[optB88-vdW] Ra4TeSeF4 (Cmmm, #65) (remark: doubtful: it includes the strain energy of another functional's geometry): energy of mixing from Ra2TeF2 and Ra2SeF2 in the I4/mmm structure = 8.895 meV/atom
[PET-OMat-S (machine-learned potential)] Hf2Mo2CN2 (Imm2, #44): lowest optical phonon at the zone centre (negative if imaginary) = 101.1 cm⁻¹